Calculations on ZrO2 in the centrosymmetric orthorhombic Pbcn structure with lanthanum substituting for 6.25% of the cations and chlorine for 3.12% of the anions (stress-free, one quasi-random Zr30La2O62Cl2 cell) with r²SCAN+rVV10 (remark: not checked against measurements) yield a theoretical bandgap energy (counting any defect levels) of 4.49 eV.

With HSE06 on r²SCAN+rVV10 geometries, we obtain for Pca21 HfO2 with Se replacing 3.12% of the anions (stress-free, Hf32O62Se2 cell, lowest unconstrained path found for polarization reversal in 32 formula units) a theoretical bandgap energy (at the transition state) of 3.53 eV.

With r2SCAN meta-GGA, we obtain for Li-doped antipolar orthorhombic Pbca HfO2 with 6.25% Li on the cation sites and 4.69% charge-compensating O vacancies on the O sites (stress-free, one quasi-random Hf30Li2O61 cell) (remark: not checked against measurements) a theoretical bandgap energy (counting any defect levels) of 4.49 eV.

Calculations on antipolar orthorhombic (Pbca) Hf0.5Zr0.5O2 with Ce on 12.5% of the cation sites (clamped to the polar phase's (001) plane at 0% biaxial strain, in its own lowest orientation, one quasi-random Hf14Zr14Ce4O64 cell) with DFT (PBEsol) (remark: not checked against measurements) yield a theoretical bandgap energy (counting any defect levels) of 2.14 eV.

Calculations on Mg-Sn codoped zincblende AlN with 8.33% and 8.33% of the cations replaced, respectively (stress-free, one quasi-random Al40Mg4Sn4N48 cell) with HSE06 on r²SCAN+rVV10 geometries (remark: this method missed its lab check) yield a theoretical bandgap energy (counting any defect levels) of 3.47 eV.

With DFT-LDA, we obtain for the 8-formula-unit CaTiO3 perovskite supercell with 1 Cd substituted for Ca (stress-free, space group Pm) (remark: not checked against measurements) a theoretical bandgap energy of 2.47 eV.

Calculations on perovskite-type LaLuO3 ((110) film at +2% biaxial strain, space group Pnma) with HSE06 on r²SCAN+rVV10 geometries (remark: not checked against measurements; 4f levels left out) yield a theoretical bandgap energy of 6.62 eV.

Calculations on Ca/Ta-codoped HfO2 in the antipolar Pbca phase, 6.25 cation% Ca and 12.5 cation% Ta (stress-free, one quasi-random Hf26Ta4Ca2O64 cell) with HSE06 on r²SCAN+rVV10 geometries (remark: not checked against measurements) yield a theoretical bandgap energy (counting any defect levels) of 4.74 eV.

With HSE06 on r²SCAN+rVV10 geometries, we obtain for layered hexagonal (held flat) AlN with Ca on 16.7% of the cation sites and Ti on 16.7% of the cation sites (clamped to the wurtzite phase's (0001) plane at -1% biaxial strain, one quasi-random Al32Ca8Ti8N48 cell) (remark: this method missed its lab check) a theoretical bandgap energy (counting any defect levels) of 1.62 eV.

Calculations on Y-doped antipolar orthorhombic Pbca HfO2 with 6.25% Y on the cation sites and 1.56% charge-compensating O vacancies on the O sites (clamped to the polar phase's (001) plane at -2% biaxial strain, in its own lowest orientation, one quasi-random Hf30Y2O63 cell) with HSE06 on r²SCAN+rVV10 geometries (remark: not checked against measurements) yield a theoretical bandgap energy (counting any defect levels) of 5.47 eV.

Calculations on polar orthorhombic HfO2 (space group Pca2_1) with 6.25% of the cations replaced by Ca and 6.25% by W (stress-free, one quasi-random Hf28Ca2W2O64 cell) with HSE06 hybrid DFT (remark: not checked against measurements) yield a theoretical bandgap energy (counting any defect levels) of 4.11 eV.

With HSE06 on r²SCAN+rVV10 geometries, we obtain for zinc- and titanium-codoped wurtzite Al0.75Sc0.25N, with 8.33% and 8.33% of cation sites occupied, respectively (stress-free, one quasi-random Al28Sc12Ti4Zn4N48 cell, uniform polarization reversal through the layered hexagonal structure) a theoretical bandgap energy (at the transition state) of 2.29 eV.

With HSE06 on r²SCAN+rVV10 geometries, we obtain for monoclinic (P21/c) Hf0.5Zr0.5O2 where Al and Gd occupy 3.12% and 3.12% of the cation sites and compensating vacancies occupy 1.56% of the O sites (stress-free, one quasi-random Hf15Zr15AlGdO63 cell) (remark: not checked against measurements; 4f levels left out) a theoretical bandgap energy (counting any defect levels) of 5.42 eV.

With optB86b-vdW, we obtain for a bilayer of H-MoSTe (S-Mo-Te from the bottom) on H-MoSTe (Te-Mo-S from the bottom) in AbA BcB stacking (sites lettered from the bottom, anions in capitals) (remark: not checked against measurements) a theoretical bandgap energy of 0.26 eV.

With HSE06 on r²SCAN+rVV10 geometries, we obtain for Pca2₁ HfO2 with 6.25% Ba on cation sites, compensated by vacancies on 3.12% of O sites ((001) film at 0% biaxial strain, one quasi-random Hf30Ba2O62 cell, lowest unconstrained path found for polarization reversal in 32 formula units) a theoretical bandgap energy (at the transition state) of 5.59 eV.

With HSE06 on r²SCAN+rVV10 geometries, we obtain for w-AlN with 6.25% Si and 2.08% compensating vacancies on the cation sublattice ((0001) film at +3% biaxial strain, one quasi-random Al44Si3N48 cell, uniform polarization reversal through the layered hexagonal structure) a theoretical bandgap energy (at the transition state) of 4.57 eV.

Calculations on Ag-doped antipolar orthorhombic Pbca ZrO2 with 6.25% Ag on the cation sites and 4.69% charge-compensating O vacancies on the O sites (stress-free, one quasi-random Zr30Ag2O61 cell) with DFT (PBEsol) (remark: not checked against measurements) yield a theoretical bandgap energy (counting any defect levels) of 2.48 eV.

With HSE06 on r²SCAN+rVV10 geometries, we obtain for Sn-substituted Pca2₁ HfO2, 6.25% of cation sites ((111) film at 0% biaxial strain, one quasi-random Hf30Sn2O64 cell, uniform polarization reversal through the tetragonal structure) a theoretical bandgap energy (at the transition state) of 5.87 eV.

With r²SCAN+rVV10, we obtain for a bilayer of MoSiGeN4 (N-Ge-N-Mo-N-Si-N from the bottom) on WSi2N4 in AbBcBbA CbBaBbC stacking (sites lettered from the bottom, anions in capitals, strained to a common lattice) (remark: not checked against measurements) a theoretical bandgap energy of 0.89 eV.

With HSE06 on r²SCAN+rVV10 geometries, we obtain for rocksalt-structured Al0.75Sc0.25N with 2.08% of its cation sites taken by Ca and 2.08% by Si (stress-free, one quasi-random Al34Sc12SiCaN48 cell) (remark: this method missed its lab check) a theoretical bandgap energy (counting any defect levels) of 2.79 eV.

With DD-PBE0 on r²SCAN+rVV10 geometries, we obtain for Ruddlesden-Popper Sr5Ti4O13:Al (2 Al_Ti, 1 V_O, 2 f.u. cell) (lowest arrangement found, stress-free, space group C2) (remark: not checked against measurements) a theoretical bandgap energy of 3.14 eV.

Calculations on Ga-doped antipolar orthorhombic Pbca ZrO2 with 6.25% Ga on the cation sites and 1.56% charge-compensating O vacancies on the O sites (clamped to the polar phase's (111) plane at +2% biaxial strain, in its own lowest orientation, one quasi-random Zr30Ga2O63 cell) with HSE06 on r²SCAN+rVV10 geometries (remark: not checked against measurements) yield a theoretical bandgap energy (counting any defect levels) of 5.28 eV.

Calculations on non-polar orthorhombic (Pbcn) HfO2 with Gd on 6.25% of the cation sites and compensating vacancies on 1.56% of the O sites (clamped to the polar phase's (111) plane at +2% biaxial strain, in its own lowest orientation, one quasi-random Hf30Gd2O63 cell) with r2SCAN meta-GGA (remark: not checked against measurements; 4f levels left out) yield a theoretical bandgap energy (counting any defect levels) of 3.99 eV.

Calculations on monoclinic (P21/c) ZrO2 where Al and Si occupy 6.25% and 3.12% of the cation sites and compensating vacancies occupy 1.56% of the O sites (stress-free, one quasi-random Zr29Al2SiO63 cell) with HSE06 on r²SCAN+rVV10 geometries (remark: not checked against measurements; the monoclinic phase is strongly distorted) yield a theoretical bandgap energy (counting any defect levels) of 5.31 eV.

With HSE06 on r²SCAN+rVV10 geometries, we obtain for a bilayer of SnSSe (S-Sn-Se from the bottom) in AbC AbC stacking (sites lettered from the bottom, anions in capitals) (remark: not checked against measurements) a theoretical bandgap energy of 1.47 eV.

With DD-PBE0 on r²SCAN+rVV10 geometries, we obtain for perovskite BaZrO3 with 1 Zn for Zr and 2 La for Ba in 8 formula units (lowest arrangement found, stress-free, space group P1) (remark: not checked against measurements) a theoretical bandgap energy of 4.71 eV.

With HSE06 on r²SCAN+rVV10 geometries, we obtain for antipolar o-ZrO2 (Pbca) (clamped to the polar phase's (101) plane at +3% biaxial strain, in its own lowest orientation) (remark: not checked against measurements) a theoretical bandgap energy of 5.27 eV.

Calculations on a bilayer of HfSSe (S-Hf-Se from the bottom) on HfS2 in AbC AcB stacking (sites lettered from the bottom, anions in capitals, strained to a common lattice) with HSE06 on r²SCAN+rVV10 geometries (remark: not checked against measurements) yield a theoretical bandgap energy of 1.36 eV.

Calculations on Mg-Mo codoped zincblende AlN with 37.5% and 12.5% of the cations replaced, respectively (stress-free, one quasi-random Al24Mg18Mo6N48 cell) with DFT-LDA (remark: the same calculation in HSE06 missed its lab check) yield a theoretical bandgap energy (counting any defect levels) of 0.46 eV.

Calculations on Ti-substituted Pca2₁ Hf0.5Zr0.5O2, 12.5% of cation sites ((001) film at -2% biaxial strain, one quasi-random Hf14Zr14Ti4O64 cell) with HSE06 on r²SCAN+rVV10 geometries (remark: not checked against measurements) yield a theoretical bandgap energy (counting any defect levels) of 4.67 eV.

Calculations on P42/nmc tetragonal Hf0.5Zr0.5O2:(Al,H), Al on 6.25% of cation sites, H on 3.12% of anion sites (stress-free, one quasi-random Hf15Zr15Al2O62H2 cell) with DFT (PBEsol) (remark: not checked against measurements; the tetragonal cell is distorted, and is tetragonal only on average) yield a theoretical bandgap energy (counting any defect levels) of 3.97 eV.

Calculations on polar orthorhombic (Pca21) HfO2 with Ti on 12.5% of the cation sites (clamped to the polar phase's (001) plane at 0% biaxial strain, in its own lowest orientation, one quasi-random Hf28Ti4O64 cell) with HSE06 on r²SCAN+rVV10 geometries (remark: not checked against measurements) yield a theoretical bandgap energy (counting any defect levels) of 4.59 eV.